Relaxed structures from a DFT study of the Ga vacancy at the As core of the Lomer edge dislocation in GaAs (F-43m)

They can include metastable forms and reference structures, such as a clean host or a free molecule. Learned potentials proposed many of the starting structures, and made any amorphous part.

The defect in the dipole's cell (As280Ga279, charge -1), relaxed in r2SCAN:
559
Lattice="19.9079 -20.1493 -2.0116 19.9108 20.1493 1.9971 0 0 16.0337" pbc="T T T"
Ga 19.918 -18.005 -0.008
As 22.017 -16.57 -0.01
As 18.036 -16.521 -0.009
Ga 20.411 -12.262 -0.012
Ga 24.414 -12.295 -0.012
Ga 16.508 -12.159 -0.015
Ga 12.574 -12.025 -0.032
As 26.5 -10.901 -0.012
As 18.501 -10.768 -0.012
As 22.431 -10.827 -0.012
As 14.589 -10.712 -0.022
As 10.615 -10.643 0.006
Ga 8.63 -6.663 -0.001
Ga 12.598 -6.664 -0.005
Ga 16.492 -6.569 -0.007
Ga 20.371 -6.48 -0.01
Ga 24.384 -6.479 -0.012
Ga 28.473 -6.395 -0.01
Ga 32.574 -6.394 -0.013
As 10.614 -5.352 -0.004
As 6.723 -5.212 -0.003
As 14.506 -5.216 -0.006
As 18.355 -5.045 -0.008
As 22.326 -5.035 -0.011
As 26.365 -4.99 -0.015
As 34.683 -4.986 -0.014
As 30.525 -4.874 -0.014
Ga 9.4 -1.227 -0.005
Ga 11.837 -1.228 -0.006
Ga 5.538 -0.814 -0.004
Ga 15.701 -0.815 -0.01
Ga 1.512 -0.736 -0.004
Ga 19.728 -0.738 -0.015
Ga 23.786 -0.681 -0.025
Ga 37.285 -0.696 -0.02
Ga 27.959 -0.603 0.04
Ga 33.182 -0.615 -0.013
Ga 28.781 2.576 1.949
As 19.533 -19.407 1.997
Ga 18.265 -15.104 1.994
Ga 22.236 -15.146 1.994
As 20.305 -13.681 1.995
As 24.33 -13.746 1.994
As 16.45 -13.527 1.996
Ga 14.602 -9.356 1.986
Ga 18.515 -9.371 1.993
Ga 22.443 -9.379 1.992
Ga 26.494 -9.411 1.992
Ga 10.618 -9.311 2.01
As 8.603 -8.003 2.004
As 12.626 -8.001 2.002
As 16.557 -7.95 1.991
As 20.46 -7.91 1.993
As 24.457 -7.946 1.991
As 28.509 -7.899 1.992
Ga 10.617 -4.019 1.999
Ga 14.394 -3.852 1.996
Ga 6.841 -3.849 2
Ga 18.172 -3.627 1.994
Ga 22.154 -3.593 1.989
Ga 26.24 -3.542 1.995
Ga 34.81 -3.528 1.991
Ga 30.522 -3.39 2.002
As 8.792 -2.502 1.999
As 12.443 -2.504 1.999
As 5.111 -2.206 2.001
As 16.124 -2.209 1.995
As 20.066 -2.151 1.992
As 24.089 -2.117 1.985
As 28.249 -2.07 2.01
As 36.97 -2.121 1.987
As 32.808 -2.037 1.992
Ga 8.173 1.912 2.001
Ga 13.062 1.911 1.998
Ga 4.032 2.099 2.003
Ga 17.202 2.097 1.997
Ga 21.221 2.142 1.998
Ga 25.167 2.213 1.988
Ga 35.882 2.196 1.988
Ga 32.21 2.677 1.969
As 10.617 3.1 1.998
As 6.224 3.464 2.001
As 15.009 3.462 1.997
As 19.122 3.578 1.996
As 23.094 3.632 1.995
As 26.806 3.935 1.982
As 34.24 3.92 1.986
As 30.462 4.255 1.976
Ga 8.594 7.705 1.998
Ga 12.639 7.703 1.997
Ga 16.726 7.853 1.994
Ga 20.725 7.888 1.991
Ga 24.618 8.003 1.992
Ga 28.509 8.221 2.036
As 10.617 9.223 1.998
As 14.639 9.248 1.996
As 18.704 9.324 1.994
As 22.626 9.392 1.991
As 26.495 9.5 2.007
Ga 24.638 13.599 1.996
Ga 16.756 13.674 1.997
Ga 20.768 13.675 1.997
As 18.814 15.119 1.997
As 22.777 15.12 1.996
Ga 19.928 -18.006 4.001
As 22.024 -16.569 4
As 18.05 -16.517 4.001
Ga 20.42 -12.258 4
Ga 24.417 -12.294 3.999
Ga 16.524 -12.151 4.002
Ga 12.609 -11.993 4.003
As 26.502 -10.901 3.997
As 18.513 -10.761 4.002
As 22.437 -10.824 3.998
As 10.608 -10.666 4.004
As 14.616 -10.689 4.003
Ga 8.63 -6.659 4.004
Ga 12.605 -6.657 4.002
Ga 16.487 -6.579 4
Ga 20.368 -6.482 3.997
Ga 24.375 -6.488 3.998
Ga 28.468 -6.404 3.998
Ga 32.58 -6.403 3.999
As 10.616 -5.351 4.003
As 6.723 -5.21 4.004
As 14.51 -5.211 4.002
As 18.35 -5.049 3.998
As 22.323 -5.034 3.995
As 26.355 -5.003 3.998
As 34.685 -4.99 3.995
As 30.527 -4.889 4
Ga 9.399 -1.229 4.004
Ga 11.835 -1.231 4.004
Ga 5.542 -0.815 4.006
Ga 15.69 -0.819 4.001
Ga 1.522 -0.739 4.007
Ga 19.709 -0.747 4
Ga 23.755 -0.704 3.996
Ga 37.3 -0.703 3.993
Ga 27.847 -0.649 4.001
Ga 33.202 -0.627 3.995
As 7.743 0.532 4.005
As 13.49 0.53 4.002
As 3.662 0.696 4.007
As 17.569 0.693 4.001
As 21.605 0.737 4.001
As 25.646 0.812 3.996
As 35.406 0.809 3.995
As 29.27 1.332 4.008
As 31.753 1.343 3.992
Ga 10.616 4.624 4.003
Ga 6.39 4.905 4.005
Ga 14.841 4.904 4.002
Ga 18.899 5.002 4
Ga 22.865 5.048 3.998
Ga 26.683 5.295 3.986
Ga 34.345 5.293 3.989
Ga 30.503 5.55 3.98
As 8.575 6.201 4.004
As 12.656 6.2 4.002
As 16.806 6.403 4.001
As 20.826 6.472 4.001
As 24.673 6.631 3.999
As 28.511 6.841 4.004
As 32.507 6.823 3.992
Ga 10.616 10.728 4.003
Ga 14.644 10.739 4.001
Ga 18.691 10.773 3.999
Ga 22.616 10.788 3.997
Ga 26.506 10.838 4.01
As 16.678 12.208 4
As 20.671 12.246 3.999
As 24.555 12.234 4.003
As 12.63 12.253 4.002
Ga 22.968 16.536 3.998
Ga 18.994 16.554 4
As 21.075 18.007 3.998
As 19.533 -19.406 6.005
Ga 18.265 -15.103 6.007
Ga 22.236 -15.146 6.005
As 20.305 -13.681 6.005
As 24.329 -13.747 6.003
As 16.45 -13.527 6.008
Ga 14.602 -9.354 6.018
Ga 18.515 -9.368 6.009
Ga 22.44 -9.381 6.005
Ga 26.492 -9.413 6.003
Ga 10.619 -9.31 5.997
As 8.603 -8.002 6.006
As 12.626 -7.999 6.004
As 16.557 -7.947 6.013
As 20.46 -7.906 6.006
As 24.454 -7.95 6.004
As 28.508 -7.902 6.002
Ga 10.616 -4.02 6.008
Ga 6.841 -3.851 6.009
Ga 14.391 -3.854 6.009
Ga 18.165 -3.632 6.004
Ga 22.142 -3.603 6.003
Ga 26.226 -3.546 6.002
Ga 34.813 -3.531 6
Ga 30.519 -3.39 6.001
As 8.791 -2.503 6.008
As 12.442 -2.506 6.008
As 5.112 -2.207 6.011
As 16.119 -2.211 6.006
As 20.057 -2.157 6.004
As 24.072 -2.127 6.003
As 28.226 -2.057 6.002
As 36.975 -2.125 5.998
As 32.811 -2.037 6
Ga 8.175 1.911 6.01
Ga 13.057 1.91 6.007
Ga 4.037 2.099 6.012
Ga 17.194 2.096 6.005
Ga 21.208 2.14 6.004
Ga 25.147 2.195 6.004
Ga 35.898 2.199 5.998
Ga 28.781 2.662 6.002
Ga 32.239 2.67 6
As 10.615 3.1 6.008
As 6.227 3.464 6.01
As 15.003 3.463 6.007
As 19.112 3.58 6.006
As 23.082 3.632 6.005
As 26.772 3.936 6.002
As 34.259 3.927 6
As 30.506 4.269 6.001
Ga 8.594 7.704 6.009
Ga 12.636 7.704 6.008
Ga 16.718 7.855 6.006
Ga 20.711 7.896 6.005
Ga 24.601 8.007 6.003
Ga 28.506 8.173 6.002
As 10.615 9.223 6.008
As 14.635 9.249 6.007
As 18.694 9.33 6.006
As 22.615 9.397 6.004
As 26.501 9.48 6.003
Ga 24.634 13.606 6.002
Ga 16.759 13.67 6.007
Ga 20.769 13.672 6.004
As 18.815 15.118 6.004
As 22.773 15.125 6.003
Ga 19.918 -18.005 8.009
As 22.017 -16.57 8.009
As 18.036 -16.52 8.01
Ga 20.41 -12.262 8.013
Ga 24.412 -12.296 8.01
Ga 16.508 -12.158 8.018
Ga 12.574 -12.024 8.038
As 26.499 -10.903 8.008
As 18.501 -10.767 8.014
As 22.43 -10.827 8.01
As 14.589 -10.711 8.026
As 10.615 -10.642 8.001
Ga 8.629 -6.662 8.011
Ga 12.598 -6.663 8.011
Ga 16.492 -6.568 8.013
Ga 20.369 -6.478 8.011
Ga 24.376 -6.487 8.007
Ga 28.468 -6.403 8.005
Ga 32.579 -6.402 8.003
As 10.614 -5.351 8.012
As 6.723 -5.211 8.013
As 14.505 -5.215 8.013
As 18.354 -5.042 8.012
As 22.324 -5.032 8.012
As 26.356 -5.002 8.006
As 34.685 -4.988 8.005
As 30.527 -4.888 8.002
Ga 9.399 -1.229 8.013
Ga 11.834 -1.231 8.013
Ga 5.542 -0.816 8.015
Ga 15.69 -0.819 8.011
Ga 1.522 -0.739 8.017
Ga 19.709 -0.748 8.01
Ga 23.755 -0.704 8.011
Ga 37.301 -0.703 8.004
Ga 27.847 -0.649 8.003
Ga 33.202 -0.627 8.005
As 7.743 0.532 8.014
As 13.489 0.53 8.011
As 3.662 0.696 8.016
As 17.57 0.693 8.009
As 21.604 0.737 8.007
As 25.646 0.812 8.012
As 35.406 0.808 8.001
As 29.27 1.331 7.994
As 31.753 1.343 8.009
Ga 10.616 4.624 8.014
Ga 6.39 4.905 8.015
Ga 14.841 4.903 8.012
Ga 18.899 5.002 8.011
Ga 22.865 5.048 8.011
Ga 26.683 5.295 8.019
Ga 34.345 5.293 8.01
Ga 30.504 5.55 8.021
As 8.575 6.201 8.014
As 12.656 6.2 8.013
As 16.806 6.403 8.012
As 20.826 6.472 8.01
As 24.673 6.631 8.008
As 28.511 6.841 8.001
As 32.507 6.822 8.009
Ga 10.616 10.725 8.014
Ga 14.646 10.736 8.013
Ga 18.692 10.773 8.013
Ga 22.616 10.789 8.01
Ga 26.506 10.838 7.996
As 12.633 12.247 8.013
As 16.679 12.208 8.013
As 20.671 12.248 8.011
As 24.555 12.236 8.003
Ga 22.97 16.534 8.009
Ga 18.998 16.55 8.01
As 21.078 18.005 8.009
As 19.518 -19.408 10.012
Ga 18.232 -15.109 10.019
Ga 22.218 -15.149 10.016
As 24.318 -13.75 10.013
As 20.282 -13.688 10.016
As 16.412 -13.539 10.023
Ga 18.515 -9.368 10.015
Ga 22.443 -9.378 10.014
Ga 26.494 -9.41 10.011
Ga 10.61 -9.315 10.015
Ga 14.605 -9.345 10.017
As 8.601 -8.001 10.016
As 12.62 -8.004 10.015
As 16.56 -7.943 10.016
As 20.46 -7.908 10.014
As 24.457 -7.945 10.014
As 28.509 -7.898 10.011
Ga 10.616 -4.021 10.017
Ga 6.841 -3.851 10.018
Ga 14.392 -3.853 10.018
Ga 18.172 -3.624 10.017
Ga 22.154 -3.592 10.018
Ga 26.24 -3.541 10.009
Ga 34.81 -3.527 10.009
Ga 30.523 -3.39 10
As 8.791 -2.502 10.018
As 12.442 -2.505 10.018
As 5.112 -2.207 10.02
As 16.122 -2.21 10.016
As 20.066 -2.149 10.019
As 24.089 -2.116 10.022
As 28.249 -2.07 9.993
As 36.971 -2.12 10.01
As 32.808 -2.036 10.008
Ga 8.173 1.912 10.019
Ga 13.062 1.91 10.016
Ga 4.032 2.099 10.02
Ga 17.203 2.097 10.013
Ga 21.222 2.142 10.011
Ga 25.167 2.212 10.02
Ga 35.882 2.196 10.009
Ga 32.21 2.676 10.031
As 10.617 3.1 10.018
As 6.224 3.464 10.019
As 15.009 3.462 10.016
As 19.122 3.578 10.016
As 23.094 3.632 10.015
As 26.806 3.935 10.023
As 34.24 3.92 10.013
As 30.462 4.255 10.025
Ga 8.593 7.703 10.02
Ga 12.64 7.702 10.019
Ga 16.727 7.852 10.019
Ga 20.726 7.888 10.02
Ga 24.618 8.002 10.015
Ga 28.509 8.221 9.967
As 10.616 9.222 10.019
As 14.64 9.246 10.019
As 18.704 9.324 10.019
As 22.626 9.392 10.016
As 26.494 9.501 9.999
Ga 24.638 13.6 10.011
Ga 16.758 13.672 10.016
Ga 20.768 13.675 10.015
As 18.814 15.12 10.016
As 22.777 15.121 10.013
Ga 28.78 2.576 10.055
Ga 19.844 -18 12.018
As 21.973 -16.575 12.016
As 17.934 -16.524 12.017
Ga 20.411 -12.261 12.017
Ga 24.413 -12.295 12.016
Ga 16.512 -12.154 12.018
Ga 12.592 -12.001 12.02
As 26.5 -10.901 12.015
As 18.503 -10.765 12.018
As 22.431 -10.827 12.016
As 10.608 -10.651 12.021
As 14.602 -10.696 12.019
Ga 8.629 -6.663 12.022
Ga 12.597 -6.664 12.02
Ga 16.491 -6.569 12.019
Ga 20.37 -6.48 12.017
Ga 24.384 -6.478 12.017
Ga 28.473 -6.394 12.012
Ga 32.574 -6.393 12.013
As 10.613 -5.352 12.021
As 6.723 -5.212 12.022
As 14.505 -5.216 12.02
As 18.355 -5.044 12.018
As 22.326 -5.034 12.018
As 26.365 -4.99 12.019
As 34.683 -4.986 12.014
As 30.525 -4.874 12.015
Ga 9.399 -1.228 12.022
Ga 11.837 -1.229 12.023
Ga 5.538 -0.815 12.025
Ga 15.701 -0.816 12.021
Ga 1.513 -0.736 12.027
Ga 19.729 -0.737 12.026
Ga 23.787 -0.681 12.032
Ga 37.286 -0.696 12.017
Ga 27.96 -0.604 11.963
Ga 33.182 -0.614 12.014
As 7.74 0.531 12.023
As 13.498 0.528 12.018
As 3.655 0.695 12.024
As 17.587 0.692 12.016
As 21.639 0.738 12.013
As 25.72 0.788 11.989
As 35.38 0.802 12.007
As 31.647 1.292 11.974
Ga 10.619 4.624 12.024
Ga 6.383 4.904 12.024
Ga 14.857 4.901 12.023
Ga 18.93 4.996 12.028
Ga 22.916 5.033 12.034
Ga 26.745 5.323 12.034
Ga 34.301 5.277 12.029
As 8.573 6.199 12.023
As 12.664 6.197 12.023
As 16.827 6.396 12.023
As 20.861 6.46 12.025
As 24.707 6.627 12.025
As 32.435 6.771 12.045
As 28.509 6.925 11.974
Ga 10.616 10.729 12.022
Ga 14.644 10.74 12.021
Ga 18.692 10.775 12.02
Ga 22.615 10.792 12.016
Ga 26.51 10.833 12.012
As 16.678 12.209 12.021
As 20.671 12.249 12.018
As 24.558 12.232 12.014
As 12.631 12.253 12.022
Ga 22.97 16.533 12.019
Ga 18.995 16.555 12.021
As 21.077 18.006 12.019
Ga 30.4 5.506 12.074
As 29.207 1.439 12.151
As 19.517 -19.408 14.023
Ga 18.233 -15.109 14.015
Ga 22.219 -15.149 14.017
As 24.319 -13.75 14.018
As 20.283 -13.688 14.018
As 16.412 -13.54 14.014
Ga 18.515 -9.368 14.021
Ga 22.444 -9.378 14.019
Ga 26.496 -9.408 14.018
Ga 10.61 -9.316 14.027
Ga 14.606 -9.345 14.021
As 8.601 -8.001 14.028
As 12.62 -8.004 14.024
As 16.561 -7.943 14.023
As 20.461 -7.908 14.02
As 24.458 -7.944 14.019
As 28.51 -7.895 14.018
Ga 10.616 -4.021 14.025
Ga 6.842 -3.851 14.027
Ga 14.392 -3.854 14.024
Ga 18.173 -3.627 14.022
Ga 22.158 -3.595 14.02
Ga 26.271 -3.516 14.019
Ga 34.803 -3.522 14.017
Ga 30.491 -3.365 14.018
As 8.792 -2.503 14.025
As 12.442 -2.507 14.025
As 5.111 -2.208 14.028
As 16.123 -2.213 14.023
As 20.068 -2.156 14.022
As 24.094 -2.124 14.02
As 36.97 -2.125 14.015
As 28.253 -2.013 14.019
As 32.801 -2.032 14.017
Ga 8.165 1.912 14.027
Ga 13.09 1.91 14.023
Ga 4.002 2.101 14.028
Ga 17.273 2.099 14.022
Ga 21.398 2.152 14.021
Ga 25.556 2.176 14.02
Ga 35.724 2.218 14.015
Ga 31.913 2.605 14.018
As 10.624 3.099 14.025
As 6.208 3.462 14.027
As 15.051 3.458 14.024
As 19.226 3.569 14.022
As 23.353 3.625 14.022
As 33.996 3.908 14.016
As 27.308 3.997 14.02
As 29.921 4.112 14.017
Ga 8.594 7.705 14.026
Ga 12.64 7.704 14.025
Ga 16.726 7.853 14.023
Ga 20.723 7.891 14.022
Ga 24.61 8.012 14.02
Ga 28.503 8.199 14.019
As 10.617 9.223 14.026
As 14.64 9.248 14.024
As 18.703 9.326 14.023
As 22.62 9.398 14.021
As 26.497 9.497 14.02
Ga 24.639 13.598 14.02
Ga 16.756 13.674 14.024
Ga 20.768 13.674 14.022
As 18.814 15.119 14.023
As 22.777 15.119 14.022
As 29.207 1.439 15.886
As 7.74 0.531 16.031
As 13.498 0.529 16.029
As 3.654 0.695 16.033
As 17.587 0.693 16.028
As 21.638 0.738 16.03
As 35.379 0.801 16.023
Ga 10.619 4.624 16.027
Ga 6.383 4.904 16.029
Ga 14.857 4.901 16.024
Ga 18.931 4.996 16.017
Ga 22.917 5.034 16.01
Ga 26.746 5.323 16.006
Ga 34.301 5.277 16.003
Ga 30.401 5.505 15.959
As 8.573 6.199 16.029
As 12.664 6.197 16.027
As 16.827 6.396 16.024
As 20.862 6.46 16.019
As 24.708 6.627 16.016
As 32.436 6.771 15.988
Ga 10.615 10.731 16.029
Ga 14.643 10.741 16.027
Ga 18.692 10.775 16.026
Ga 22.615 10.792 16.025
Ga 26.51 10.833 16.028
As 16.678 12.209 16.027
As 20.671 12.249 16.026
As 24.558 12.232 16.026
As 12.63 12.255 16.028
Ga 22.969 16.532 16.026
Ga 18.994 16.553 16.027
As 21.076 18.003 16.026
As 25.719 0.789 16.052
As 31.647 1.292 16.061
As 28.51 6.924 16.063
